* K3VSi2O7 (space group No. 63): r2SCAN meta-GGA net magnetic moment μ 0.15 μB per atom
* LiCuInS3 (space group No. 44), at 3 GPa: PET-OMAD-S (machine-learned potential) atomic volume 17.5 Å³/atom